## MgGa2GeO6 [C2/c, No. 15]
GAM results
remark: doubtful: it includes the strain energy of another functional's geometry
formation energy: -1.71 eV per atom